First-principles data

We ran SevenNet-0 (machine-learned potential) on orthorhombic ordered CrW₀.₅Mo₀.₅N₂ [Pmm2] (+1.5% biaxial strain in the (001) plane) and found that its V/N is 9.6 Å3/atom.

When rhombohedral LuAuH₂F₂ [R3m] is calculated with PET-MAD-S 1.6+D3(BJ) (machine-learned potential) (remark: without LO-TO splitting), the highest phonon wavenumber at q = 0 (without LO–TO splitting) is 1577 cm⁻¹.